DFT results

| formula | symmetry | system | theory | remark | CBM effective mass [m_e] |
|---|---|---|---|---|---|
| C4H5N3O2 | P1 | - | vdW-DF-cx | - | 2.83 |
| RbLiSiF₆ | P312 | - | PBEsol | - | 0.62 |
| BeCd₅Te₆ | P3m1 | +1.2% (11-20) biaxial strain | PBEsol | - | 0.08 |
| NaLiHgTe₂ | I-4m2 | - | LDA | doubtful: the gap is so narrow that the bands may be inverted | 0.04 |
| C₂H₆Cl₅SeTa | Cmc2₁ | +3.38% [001]/[100] shear strain | rVV10 | doubtful | 3.94 |
| NaGaSe₂ | Ibam | using the AgGaSe₂ cell parameters | mTASK | - | 0.38 |
| Sr₂NbIrO₆ | Fm-3m | - | r2SCAN | doubtful | 0.37 |
| C₁₀H₁₂N₂ | P2₁/c | at p = 1 GPa | PBEsol+D3(BJ) | - | 1.38 |
| Mg₂Pb₂Zn₃S₇ | Cm | - | PBEsol | - | 0.78 |
| C₁₄H₁₄N₄O₄ | P-1 | - | r²SCAN+D3(BJ) | doubtful | 3.70 |
| YIn₃AlN₅ | Imm2 | - | PBEsol | - | 0.10 |
| C₆Cl₂N₄S₂ | P2₁/c | at p = 2 GPa | r²SCAN+D3(BJ)-ATM | - | 1.49 |